Computed values

| formula | case | method | remark | result |
|---|---|---|---|---|
| bare Pnma-NiSi(010) (shortest cell edge along b) | surface Ni atom (bonded to 4 Si, and to O of the adsorbate; 0.1 Å above the adsorbate-free surface's top heavy atom) beside intact adsorbed acetic acid, at a coverage of 0.89/nm² | r2SCAN ΔSCF on r2SCAN+rVV10 geometries | its lab check passed, but had no case like this; the thin slab distorts; the surface is metastable, as it has a lower form; at best metastable, as a reacted form is lower | Ni 2p3/2 CLS relative to the substrate component -0.96 eV; initial-state term of ΔEB(Ni 2p3/2) relative to the substrate line -0.90 eV; Ni 2p3/2 XPS shift due to final-state effects, measured from the substrate's own peak -0.06 eV |
| adsorbate-free Ru (0001) facet | Ni atom (in C3NiO3; bonded to 3 C, and to 3 Ru of the surface) of the adsorbed product of the step Ni(CO)4 → Ni(CO)3* + CO*, at a coverage of 0.99/nm² | r2SCAN ΔSCF on r2SCAN+rVV10 geometries | not checked against measurements; the product may have lower forms; less sure for a transition metal in a compound | XPS chemical shift of Ni 2p3/2 vs. Ni bonded to 4 C in Ni(CO)₄(g) (adsorbate-free surface work function added) -4.13 eV; nickel 2p3/2 chemical shift (initial-state part, relative to nickel bonded to 4 C in Ni(CO)₄ vapour, after adding the work function of the surface without adsorbates) -1.47 eV; screening contribution to the Ni 2p3/2 binding energy shift with respect to Ni bound to 4 C in gaseous Ni(CO)₄, with the work function of the adsorbate-free surface added -2.66 eV |